Calculated properties

an interstitial O2 molecule in amorphous In-Ga-Zn oxide (In:Ga:Zn = 1:2:1), charge -2, as a peroxide ion, with O bonded to Zn at 2.10 Å, Ga at 2.11 Å, In at 2.17 Å, and O bonded to In at 2.13 Å, In at 2.26 Å by r²SCAN (remark: a learned potential made the glass) → d(O–O) 1.503 Å, harmonic frequency of the defect's highest localized mode with the host clamped 881 cm^-1, Bader charge averaged over those O atoms -0.73 e
self-localized holes in the peroxide configuration (q = +2) in an amorphous Ga-Zn-O network with 1 Ga to every 2 Zn, charge +2, as a peroxide ion, with O bonded to Zn at 1.94 Å, Zn at 1.95 Å, and O bonded to Ga at 1.92 Å, Zn at 2.15 Å by r²SCAN (remark: a learned potential made the glass; the holes would rather be in the valence band) → d(O–O) 1.490 Å, harmonic frequency of the defect's highest localized mode with the host clamped 867 cm^-1, Bader charge averaged over those O atoms -0.70 e
amorphous InGaZnO₄ containing an O_i defect, charge 0, as a peroxide ion, with O bonded to In at 2.22 Å, and O bonded to Ga at 1.92 Å, Ga at 2.08 Å, In at 2.39 Å by r²SCAN (remark: a learned potential made the glass) → d(O–O) 1.468 Å, harmonic frequency of the defect's highest localized mode with the host clamped 919 cm^-1, Bader charge averaged over those O atoms -0.73 e
self-localized holes in the peroxide configuration (q = +2) in an amorphous In-Zn-O network with 1 In to every 1 Zn, charge +2, as a peroxide ion, with O bonded to Zn at 2.01 Å, In at 2.23 Å, In at 2.63 Å, and O bonded to In at 2.16 Å, In at 2.29 Å by r²SCAN (remark: a learned potential made the glass) → d(O–O) 1.498 Å, harmonic frequency of the defect's highest localized mode with the host clamped 846 cm^-1, Bader charge averaged over those O atoms -0.71 e
interstitial oxygen in amorphous indium gallium zinc oxide (In:Ga:Zn = 1:1:2), charge 0, as a peroxide ion, with O bonded to Ga at 1.93 Å, In at 2.19 Å, and O bonded to In at 2.07 Å, Zn at 2.20 Å by r²SCAN (remark: a learned potential made the glass) → d(O–O) 1.479 Å, harmonic frequency of the defect's highest localized mode with the host clamped 876 cm^-1, Bader charge averaged over those O atoms -0.70 e
an interstitial O2 molecule in amorphous In-Ga-Zn oxide (In:Ga:Zn = 4:1:1), charge 0, as a triplet O2 molecule, with O bonded to Zn at 2.33 Å, and O bonded to no metal by r²SCAN (remark: a learned potential made the glass) → d(O–O) 1.214 Å, harmonic frequency of the defect's highest localized mode with the host clamped 1507 cm^-1, Bader charge averaged over those O atoms -0.07 e
self-trapped holes (a peroxide at charge +2) in amorphous In-Zn oxide (In:Zn = 2:1), charge +2, as a peroxide ion, with O bonded to In at 2.17 Å, Zn at 2.41 Å, and O bonded to Zn at 2.01 Å, In at 2.23 Å, In at 2.47 Å by r²SCAN (remark: a learned potential made the glass; the holes would rather be in the valence band) → d(O–O) 1.494 Å, harmonic frequency of the defect's highest localized mode with the host clamped 844 cm^-1, Bader charge averaged over those O atoms -0.72 e
an interstitial O2 molecule in amorphous Ga-Zn oxide (Ga:Zn = 5:1), charge -2, as a peroxide ion, with O bonded to Ga at 2.00 Å, Zn at 2.30 Å, and O bonded to Ga at 2.01 Å, Ga at 2.07 Å by r²SCAN (remark: a learned potential made the glass) → d(O–O) 1.480 Å, harmonic frequency of the defect's highest localized mode with the host clamped 871 cm^-1, Bader charge averaged over those O atoms -0.72 e
interstitial O₂ in amorphous In-Zn-O (In:Zn = 5:1), charge -2, as a peroxide ion, with O bonded to Zn at 2.03 Å, In at 2.20 Å, In at 2.34 Å, and O bonded to In at 2.29 Å, In at 2.51 Å by r²SCAN (remark: a learned potential made the glass; in a larger cell the conduction band may take its electrons) → d(O–O) 1.496 Å, harmonic frequency of the defect's highest localized mode with the host clamped 838 cm^-1, Bader charge averaged over those O atoms -0.74 e
O₂ molecule at an interstitial site in amorphous InGaZnO with an In:Ga:Zn ratio of 3:2:1, charge -2, as a peroxide ion, with O bonded to Ga at 1.93 Å, In at 2.39 Å, and O bonded to Ga at 2.04 Å, In at 2.33 Å, In at 2.59 Å by r²SCAN (remark: a learned potential made the glass) → d(O–O) 1.475 Å, harmonic frequency of the defect's highest localized mode with the host clamped 889 cm^-1, Bader charge averaged over those O atoms -0.72 e
peroxide-type STH defect (q = +2) in a-InGaZnO (In/Ga/Zn = 2/3/1), charge +2, as a peroxide ion, with O bonded to Ga at 1.91 Å, In at 2.29 Å, and O bonded to Ga at 2.10 Å, In at 2.34 Å by r²SCAN (remark: a learned potential made the glass; the holes would rather be in the valence band) → d(O–O) 1.501 Å, harmonic frequency of the defect's highest localized mode with the host clamped 865 cm^-1, Bader charge averaged over those O atoms -0.73 e
self-trapped holes (a peroxide at charge +2) in amorphous Ga-Zn oxide (Ga:Zn = 1:5), charge +2, as a peroxide ion, with O bonded to Zn at 2.07 Å, Zn at 2.11 Å, Zn at 2.14 Å, and O bonded to Zn at 2.00 Å, Zn at 2.12 Å by r²SCAN (remark: a learned potential made the glass; the holes would rather be in the valence band) → d(O–O) 1.517 Å, harmonic frequency of the defect's highest localized mode with the host clamped 773 cm^-1, Bader charge averaged over those O atoms -0.70 e